Calculated properties

Q: What does r2SCAN shifted to the HSE06 gap give for Ag3MgAs2O8 (P1, #1)?
A: The calculated onset–gap separation (E_onset − E_gap) is 0.02 eV, the photon energy at which the direct absorption coefficient reaches 10 μm⁻¹ is 1.48 eV, the α_direct at λ = 589 nm is 6.9 per μm and the ideal solar cell efficiency for a 0.5 μm thick absorber with direct absorption only is 32.6 %.

Task: estimate the r2SCAN+rVV10 result for C8H14K2O12 (P21/c).
Answer: slope of Eg versus pressure 13.7 meV/GPa, calculated band-gap deformation potential dE_g/d ln V -0.30 eV, calculated derivative of the smallest direct gap with respect to ln V -0.59 eV and K 21.9 GPa

Q: What does r2SCAN give for PdTaB (Cmcm, #63)?
A: The enthalpy of formation is -0.67 eV atom⁻¹.

Task: estimate the HSE06 result for ZnKRb2F6 (I4/m, #87).
Answer: calculated energy band gap 0.89 eV